First-principles data

At the GGA-PBEsol level, TaNb₅C₆ in P6̄ shows a ΔE_f of -0.13 eV/atom.

At the r²SCAN level, Ti2VCu in P42/mmc (on the lattice of Ti2VAu) shows a lowest ω_opt(Γ) (< 0 if imaginary) of 124.5 cm⁻¹.

According to HSE, ZrNbAs in I4/mmm (-1.6% biaxial strain in the (001) plane) (remark: doubtful) has a strain energy per atom of 9.500 meV atom⁻¹.

At the r²SCAN level, Pb₃Ge₂Sn in Imm2 (remark: without LO-TO splitting) shows an ω_max(Γ) of 208 cm⁻¹.